PBEsol run on polar o-Hf₀.₅Zr₀.₅O₂ co-doped on the cation sublattice with Sc (6.25%) and Ta (6.25%), fully relaxed, single Hf₁₄Zr₁₄Sc₂Ta₂O₆₄ SQS (remark: not checked against measurements) finished: direction-averaged optical permittivity = 5.38
B2GP-PLYP-D3(BJ)//ωB97X-D3(BJ) run on gaseous Ti(NMe2)(OH), name: (dimethylamido)(hydroxo)titanium (remark: not checked against measurements; spin-contaminated) finished: E(neutral) − E(anion) with both at the neutral equilibrium geometry = 0.13 eV, adiabatic electron affinity Eea = 0.24 eV, first VDE of the corresponding monoanion = 0.27 eV
RPBE-D3//r2SCAN+rVV10 run on atomic Cl adsorbed on AlN(0001), with three F for every four top Al atoms, coverage 1.00 per nm² (remark: not checked against measurements; the slab has an unscreened polarization field; a bond of the surface opens) finished: Ead (negative values indicate attraction to the surface) = -1.35 eV, adsorption energy relative to ½ Cl₂ = -0.06 eV
optB86b-vdW run on stack of α-In2Se3-type Ga2Se3 (fourfold side down), α-In2Se3-type Ga2Se3 (fourfold side up) and α-In2Se3-type Ga2Se3 (fourfold side down) (bottom to top) in AbBcA BcAaB AbBcA stacking, sites labeled bottom to top, uppercase for anions and lowercase for cations (remark: not checked against measurements) finished: vacuum-aligned VBM (upper-side vacuum) = -6.113 eV, CBM vs. vacuum (top surface) = -5.454 eV
PBEsol on r2SCAN+rVV10 geometries run on wurtzite AlN (0001) film sandwiched between short-circuited IrO₂-terminated SrIrO₃(001) electrodes, 8 cation planes thick, cubic perovskite SrIrO3 strained to fit the film, single domain (remark: the same calculation in HSE06 missed its lab check; an electrode reconstructed; an interface reacted) finished: Φn (P pointing away from the interface) = 2.85 eV, Φn (P pointing toward the interface) = 2.40 eV, hole barrier height for polarization directed away from the interface = 1.35 eV, p-type SBH (polarization into the interface) = 1.81 eV
LDA run on MgO (rock salt), (111) film clamped to the lattice of NbN, space group R-3m, pseudocubic axes a ≤ b ≤ c (remark: the same calculation in PBEsol on the r2SCAN+rVV10 structure missed its lab check) finished: ion-clamped dielectric constant in the a direction = 3.21, high-frequency dielectric constant along b = 3.21, optical-frequency dielectric constant for E ∥ c = 3.21
HSE06 on r2SCAN+rVV10 geometries run on Y-doped monoclinic Hf₀.₅Zr₀.₅O₂ (P21/c) with Y on 12.5% of cation sites and charge-compensating vacancies on 3.12% of O sites, fully relaxed, single Hf₁₄Zr₁₄Y₄O₆₂ SQS (remark: not checked against measurements) finished: computed band-gap energy (counting any defect levels) = 5.2 eV
scalar-relativistic Hartree-Fock run on an isolated pair of neutral Al and Co atoms, lowest electronic state found, relative to the separate atoms (remark: not checked against measurements) finished: potential energy of interaction with the atoms 1 Å apart = 58.76 eV, potential energy of interaction with the atoms 1.1 Å apart = 38.30 eV, potential energy of interaction with the atoms 1.2 Å apart = 25.67 eV, potential energy of interaction with the atoms 1.3 Å apart = 17.87 eV, potential energy of interaction with the atoms 1.4 Å apart = 12.81 eV, potential energy of interaction with the atoms 1.5 Å apart = 9.300 eV